Computed values

CsLaO2 (cesium lanthanum oxide) [P4mm]; DFT-PBE (remark: doubtful: it includes the strain energy of another functional's geometry); ΔH_f: -2.14 eV atom⁻¹